First-principles data

formula  method  valence band offset ΔE<sub>v</sub> (positive if lower in Ga<sub>2</sub>O<sub>3</sub>) [eV]  conduction band offset ΔE<sub>c</sub> (positive if lower in Ga<sub>2</sub>O<sub>3</sub>) [eV]
cubic LiI(100) deposited on monoclinic Ga<sub>2</sub>O<sub>3</sub>(100)  r²SCAN+rVV10 with HSE06 band edges  2.73  3.52